Formula & Space group & System & Functional & Remark & Surface energy [J/m²] \\
\hline
(110) Mg2SeTe surface & #123 & 11.4 Å film & LDA & doubtful: it includes the strain energy of another functional's geometry & 0.3 \\
(010) LaPTe surface & #62 & 8.0 Å film & HSE06 & doubtful: it includes the strain energy of another functional's geometry & 0.7 \\
(10-10) Pd3Ta surface & #194 & 14.2 Å film & EAM (force field) & - & 1.3 \\
(100) Co2Ni2Ru surface & #12 & 10.8 Å film & PBEsol & - & 2.8 \\
(100) Al2BaPt2 surface & #139 & 8.5 Å film & PBEsol & - & 1.1 \\
(11-20) In5N4P surface & #160 & 3.6 Å film & LDA & - & 1.0 \\
(010) CrIn2O8Te surface & #65 & 3.4 Å film & MACE-MPA-0 (machine-learned potential) & - & 0.7 \\
(10-10) GdLa2O3 surface & #164 & 9.2 Å film & HSEsol & doubtful: it includes the strain energy of another functional's geometry & 1.2 \\
(110) Ag4Pt5 surface & #139 & 12.0 Å film & SG4 & doubtful: it includes the strain energy of another functional's geometry & 1.6 \\
(110) FeGa3Sc4 surface & #123 & 6.8 Å film & HSE06 & doubtful: it includes the strain energy of another functional's geometry & 1.1 \\
(111) AuCu3-type Ir3U surface & - & 11.6 Å film & HSE06 & doubtful: it includes the strain energy of another functional's geometry & 2.3 \\
(100) SiTaZr surface & #129 & 3.8 Å film & PBEsol & - & 2.5 \\
(110) InNb8 surface & #139 & 13.9 Å film & PBEsol & - & 2.7 \\
Pd5CuGa6 & Cmmm & (010) surface, 13.0 Å film & r²SCAN+D3(BJ) & - & 1.2 \\
(001) CuMnSrTe3 surface & #11 & 9.0 Å film & MACE-MPA-0 (machine-learned potential) & - & 0.2 \\
(101) AgGe2Hf surface & #129 & 10.7 Å film & HISS & doubtful: it includes the strain energy of another functional's geometry & 1.6 \\
(11-20) AsIn4N3 surface & #156 & 3.7 Å film & PBEsol & - & 0.6 \\
ZrTe2 & C2/m & (010) surface, 11.6 Å film & PET-MAD-S 1.6 (machine-learned potential) & - & 0.9 \\
(001) PRhTa surface & #62 & 10.7 Å film & HSE06 & doubtful: it includes the strain energy of another functional's geometry & 2.4 \\
(110) AgCu2Y3 surface & #123 & 4.9 Å film & r2SCAN & - & 1.1 \\
LiScF4 & I41/a & (001) surface, 5.0 Å film & PBEsol & - & 0.4 \\
Ba2Ir2BGe2 & C2/m & (010) surface, 8.6 Å film & HSE06 & doubtful: it includes the strain energy of another functional's geometry & 1.1 \\
(101) BaMg surface & #123 & 12.1 Å film & HSE06 & doubtful: it includes the strain energy of another functional's geometry & 0.4 \\
(001) Ag3Au2 surface & #71 & 14.3 Å film & r2SCAN & - & 1.0 \\
Mg8La & I4/mmm & (110) surface, 13.6 Å film & HSE06 & doubtful: it includes the strain energy of another functional's geometry & 0.8 \\
(10-10) Al3RuSc2 surface & #194 & 4.6 Å film & PBEsol & - & 1.5 \\
CeSbTe & P4/nmm & (100) surface, 8.6 Å film & PBEsol & - & 0.9 \\
(001) AlGa2Sr surface & #62 & 5.7 Å film & r2SCAN & - & 0.8 \\
(100) MnNb8 surface & #139 & 19.3 Å film & optPBE-vdW & doubtful: it includes the strain energy of another functional's geometry & 2.4 \\
PdAg & P-6m2 & (11-20) surface, 4.2 Å film & HSE06 & doubtful: it includes the strain energy of another functional's geometry & 1.2 \\
Co2Ag2Cu & R3m & (11-20) surface, 4.0 Å film & r2SCAN & - & 1.4 \\
(100) NiPPd surface & #129 & 14.3 Å film & HSE06 & doubtful: it includes the strain energy of another functional's geometry & 0.7 \\